DFT results

When a surface Hf atom (bonded to 6 O; 0.8 Å below the adsorbate-free surface's top heavy atom) beside intact adsorbed Si2H6 on bare monoclinic HfO2(001) (coverage 0.95 per nm²) is calculated with HSE06 ΔSCF on r2SCAN+rVV10 geometries (remark: its lab check passed, but had no case like this; the surface is metastable, as it has a lower form; its calibration, in a metal, may not carry over; at best metastable, as a reacted form is lower; a bond of the surface opens; less sure for a transition metal in a compound), the binding energy Eb of the hafnium 4f7/2 level with respect to the vacuum level of the surface without adsorbates (calibrated to one measured line) is 22.21 eV.